Simulation summary

GGA-PBEsol run on tetragonal ordered In0.5Al0.5Po [I4/mcm] finished: Hill-averaged shear modulus G_H = 17.42 GPa, aggregate Young's modulus Y (VRH) = 43.66 GPa, elastic stiffness constant C11 = 42.77 GPa, elastic stiffness constant C12 = 18.22 GPa, elastic stiffness constant C13 = 20.53 GPa, elastic stiffness constant C33 = 66.94 GPa
r2SCAN+D4 run on trigonal Au1 In1 Sb2 [P3m1], (11-20) surface, thickness t = 4.3 Å finished: theoretical band gap E_g = 0.00 eV
HSE06 run on tetragonal Ga4 V2 Zr1 [I4/mmm], tantalum-for-zirconium substitution (Ta_Zr), site fraction 1/4 finished: electronic density of states near the Fermi level (within about 0.4 eV) = 0.323 states/eV per atom
r²SCAN run on InGaAl3P5 [Cm], neutral P vacancy (site 3 of 5), 30-atom cell (remark: doubtful: two programs disagree under PBEsol) finished: total spin magnetic moment of the cell = 1.001 μB
r2SCAN+SOC run on monoclinic In3 Pt2 Y2 [C2/m], (100) surface, thickness t = 9.5 Å finished: surface energy = 1.19 J/m2
r²SCAN run on TiTaNb [I4mm], (100) surface, 6.5 Å film (remark: doubtful: the cells may differ in a second way, such as a distortion that only some of them made, so their differences needn't come from the stated change) finished: electronic density of states near the Fermi level (within about 0.2 eV) = 1.132 states/eV per atom
mBEEF run on B8 BaO, (10-10) surface, thickness t = 6.5 Å finished: ionization potential = 2.18 eV; vs observed: BaO (Fm-3m): ionisation energy = 5 eV (photoemission threshold)
PET-OMat-S (machine-learned potential) run on rhombohedral C1 Ga1 Nb2 [R-3m], neutral antisite niobium on the gallium sublattice (Nb_Ga), 28-atom simulation cell, with respect to the elemental phases finished: E_f = 0.30 eV
HSE06 run on rhombohedral Cl6 K1 Na2 Sb1 [R3], neutral interstitial chlorine (Cl_i), 30-atom simulation cell, with respect to the elemental phases (remark: doubtful: it includes the strain energy of another functional's geometry) finished: E_f = 0.89 eV
BEEF-vdW run on trigonal Be1 Cd3 Mg2 Te6 [P3m1], antimony-for-tellurium substitution (Sb_Te) (site 3 of 6), with 4.17% antimony (remark: doubtful: the moment doesn't fit the electron count, so bands are partly filled on this k-mesh) finished: total spin magnetic moment of the cell = 0.778 μB, largest local spin magnetic moment μ_spin = 0.185 μB
r²SCAN run on KAgF3 [Pm-3m] finished: electronic density of states near the Fermi level (within about 0.4 eV) = 0.270 states/eV per atom
HSE06 run on tetragonal S2 Se1 Zn3 [P-4m2], nitrogen-for-sulfur substitution (N_S) (site 2 of 2), site fraction 1/16 (remark: doubtful: it includes the strain energy of another functional's geometry) finished: substitutional energy = 4.23 eV